DFT results

| crystal | case | theory | remark | ΔrH(298 K) [eV] |
|---|---|---|---|---|
| the reaction Rh(C2H4)2Cp(g) + 9/2 N2H4(g) → Rh(s) + 9 HCN(g) + 11 H2(g) | - | ωB97M-V with measured sublimation enthalpies | this method missed its lab check | 6.40 |
| reaction Ru(EtCp)2(g) + 14 NH3(g) → Ru(s) + 14 HCN(g) + 23 H2(g) | - | CCSD(T) with measured sublimation enthalpies | - | 24.71 |
| reaction MoCp(CO)2(NO)(g) + 11 N2O(g) → Mo(s) + 7 CO2(g) + 5/2 H2(g) + 23/2 N2(g) | - | CCSD(T) with measured sublimation enthalpies | - | -36.01 |
| the reaction Ir(MeCp)(cod)(g) + 28 H2O(g) → Ir(s) + 14 CO2(g) + 75/2 H2(g) | cod: 1,5-cyclooctadiene | ωB97M-V with measured sublimation enthalpies | this method missed its lab check | 12.12 |
| reaction 3 Rh(CH2CHCH2)(CO)2(g) + 2 Si2H6(g) → Rh3Si4(s) + 3 CH3CHCH2(g) + 6 CO(g) + 9/2 H2(g) | - | ωB97M-V with measured sublimation enthalpies and rev-vdW-DF2's formation energy of the solid | this method missed its lab check | -7.26 |
| reaction NiCl2(g) + 15/4 SiH3Cl(g) → NiSi2(s) + 1/2 SiCl4(g) + 5/4 SiHCl3(g) + 5 H2(g) | - | ωB97M(2) with measured sublimation enthalpies and rev-vdW-DF2's formation energy of the solid | the same calculation in ωB97M-V missed its lab check | -4.23 |
| the reaction Co(CO)3(NO)(g) + 2 SiH4(g) → CoSi2(s) + 3 CO(g) + 4 H2(g) + NO(g) | - | ωB97M-V with measured sublimation enthalpies and rev-vdW-DF2's formation energy of the solid | this method missed its lab check | -1.21 |
| reaction Pt(CH2CHCH2)2(g) + SiH3CH3(g) → PtSi(s) + CH3CHCH2(g) + C2H4(g) + C2H2(g) + 2 H2(g) | - | ωB97M-V with measured sublimation enthalpies and rev-vdW-DF2's formation energy of the solid | this method missed its lab check | -0.30 |